At the OFR2 level, the point defect As(Si) in TaSi2 (tantalum disilicide) (space group P3112) (1 in 18) (remark: doubtful: it includes the strain energy of another functional's geometry) shows an energy of substitution of 0.6 eV. At the r2SCAN+D3(BJ)-ATM level, the point defect V(Se)^{0} (next to 3 Cd and 1 Zn) in ordered Cd0.75Zn0.25S0.25Se0.75 (space group Amm2) (32-atom cell) shows a calculated widest gap in the density of states around E_F of 1.856 eV and a calculated HOMO-LUMO gap of 1.856 eV. At the r2SCAN+rVV10 level, the point defect Pd(Sb) (site 2 of 2) in hexagonal GST147 (1 in 16) (remark: doubtful: the moment doesn't fit the electron count, so bands are partly filled on this k-mesh) shows a net spin magnetization integrated over the cell of 1.199 μB and a maximum spin magnetic moment on a single atom of 0.429 μB. At the GGA-PBEsol level, the (10-10) surface of CmCl3 (space group P63/m) (6.4 Å film) shows an EA of 4.9 eV. According to sX-LDA, the (11-20) surface of MgCa2O3 (space group P-3m1) (8.1 Å film) (remark: doubtful: it includes the strain energy of another functional's geometry) has an E_surf of 1.8 J/m². At the HSEsol+SOC level, the (100) surface of In2Ir2La (space group I4/mmm) (8.6 Å film) shows a WF of 4.1 eV. According to HSE06, the (110) surface of In2PdZr (space group Cmcm) (8.1 Å film) has a WF of 3.5 eV. At the PET-MAD-S 1.6 (machine-learned potential) level, ZnPtSr2 (space group Amm2) (remark: without LO-TO splitting) shows a maximum zone-center phonon frequency (no LO-TO splitting) of 178 cm-1.